When ordered Mg0.25Cd0.25Zn0.5S [R3m, no. 160] is calculated with HSE, the calculated band gap is 2.88 eV.